CHCHC(C)O* dissociation to CCHC(C)O* + H* at the (10-15) surface of ruthenium
functional: optB88-vdW//rev-vdW-DF2
remark: not checked against measurements
reaction energy (each species adsorbed separately): -0.31 eV

the reaction SiFCH3* → CH3* + SiF* on Mo(110)
functional: optB88-vdW//rev-vdW-DF2
remark: not checked against measurements
reaction energy (each species adsorbed separately): -0.72 eV